First-principles data

At the r2SCAN+rVV10 level, CsScO2 (space group P21/c) shows a magnetization M of 0.00 μB per atom.